Computed values

Formula; System; Functional; Result
Si(100) 2×1 with both atoms of every dimer bearing one H; etch step H2O2(g) → H2O (near the surface, with no covalent bond to it) + O (on its neighbour Si and the site's own Si), with the surface's Si-Si (the named bond) parted (the first reaction of H2O2 near the Si-Si back bond of (*Si)2(*SiH)SiF), periodic surface cell, 1.18 nm² in area; r2SCAN+rVV10; "zero-point correction to the activation barrier (from the adsorbed state) -0.05 eV; zero-point correction to the transition-state energy (relative to the separated reactants) 0.00 eV; zero-point correction to the adsorption energy before reaction 0.05 eV; zero-point correction to the reaction energy (from the separated reactants to the product) 0.03 eV"
(101) surface of α-cristobalite SiO2 with 4.9 Q³ silanols per nm²; "reaction O-Si(OEt)3* + H → O-Si(OEt)2(OCHMe)* + H2 (hydrogen abstraction by a radical; following O-H* + Si(OEt)4 → O-Si(OEt)3* + EtOH; the grafted Si is bonded to one O of the surface), simulation box cross-sectional area: 1.63 nm2"; r2SCAN+rVV10; "zero-point correction to the activation barrier (from the adsorbed state) -0.08 eV; zero-point correction to the transition-state energy (relative to the separated reactants) -0.08 eV; zero-point correction to the reaction energy (from the separated reactants to the separated products) -0.13 eV"